r2SCAN+SOC predicts that Nb substituting for Zr in YZrN2 in R-3m (1 in 7) has a density of states N(E) averaged over approximately EF ± 0.4 eV of 0.229 states/eV per atom.
AM05 predicts that beta-WP₂ has a density of states N(E) averaged over approximately EF ± 0.4 eV of 0.188 states/eV per atom.